GGA-PBE run on MoSn2S2Se4 (P-3m1), at 4.5 GPa (remark: doubtful) finished: density of states within about 0.2 eV of the Fermi level = 0.185 states/eV per atom
GGA-PBE run on trigonal Cr2NbC3 (P-3m1, trigonal) finished: formation energy = -0.10 eV/atom